Computed values

Compound, Space group, Case, Functional, Remark, Result
VCoPt₁₄, "P4/mmm, no. 123", "neutral vacant Pt site (site 2 of 5), calculated in a cell of 32 atoms", DFT (PBEsol), -, DOS within ~0.4 eV of EF 1.252 states/eV per atom; spin polarization ratio near the Fermi energy -4.91 %; largest on-site spin moment 2.041 μ_B
Ta₅Pd, "Cmmm, no. 65", -, SevenNet-l3i5 (machine-learned potential), -, formation energy per atom -0.08 eV per atom
Cd₅ZnS₅Te, "P3m1, no. 156", "Ga dopant on a Cd site (site 1 of 5), 1 of 20 replaced", DFT (PBEsol), "doubtful: the moment doesn't fit the electron count, so bands are partly filled on this k-mesh", total spin moment ms of the cell 0.555 μ_B; largest on-site spin moment 0.061 μ_B
La₂Au₄GaSi₃, "P4̄m2, no. 115", "Pb dopant on a Si site (4-fold site), 1 of 12 replaced", r2SCAN+rVV10, -, DOS within ~0.4 eV of EF 0.337 states/eV per atom